Computed values

DFT (PBEsol) gives the (101) surface of In5 Sc4 Ti1 [No. 123] (9.3 Å film) a spin polarization near EF of 12.58 %. PET-OMAD-S (machine-learned potential) gives La1 Mg1 Pd4 Sc2 [No. 166] a G_Hill of 26.58 GPa, an aggregate Young's modulus Y (VRH) of 72.04 GPa, a c11 of 135.3 GPa, a c12 of 74.30 GPa, a c13 of 65.99 GPa and a c33 of 88.52 GPa. revTPSS predicts that the (001) surface of Ba2 Hf1 O4 [No. 139] (13.3 Å film) has a calculated Eg^dir of 3.167 eV. r2SCAN meta-GGA predicts that a neutral lanthanum monovacancy in Ba1 La2 O6 Ru1 [No. 148] (40-atom cell) has an average outward breathing displacement of the defect's nearest neighbours of 0.136 Å and a largest displacement of a host atom of 3.091 Å. As measured, Cs2MnCl6 (Fm-3m) has a = 10.17 Å (K2PtCl6 type, X-ray powder diffraction). r2SCAN meta-GGA gives Cs2MnCl6 [Fm-3m] a cell length a of 10.28 Å. GW (G0W0@PBEsol) gives strontium scandate [No. 63] a calculated largest gap near EF of 4.745 eV and a calculated highest occupied to lowest unoccupied eigenvalue gap of 4.745 eV. optB88-vdW gives the (100) surface of TaNi4Ga [C2/m] (6.4 Å film) (remark: doubtful: it includes the strain energy of another functional's geometry) an E_surf of 2.08 J m-2. HSE06 hybrid DFT gives the (100) surface of Ba1 Ni2 Sb1 Sn1 [No. 129] (6.8 Å film) (remark: doubtful: it includes the strain energy of another functional's geometry) an E_surf of 0.80 J m-2.